polar Pca2₁ phase of Hf0.5Zr0.5O2 with 6.25 cat.% La and 6.25 cat.% P, no applied stress, random alloy modelled by one Hf14Zr14La2P2O64 SQS, single-domain, axis convention: 1 the longest axis, 3 parallel to P on the fluorite-referenced branch by HSE06 (remark: not checked against measurements; the polar phase is strongly distorted; a more distorted form of the stress-free polar phase is lower) => e31 2.02 C m⁻², e32 -3.28 C m⁻², e15 0.12 C m⁻², e24 0.26 C m⁻²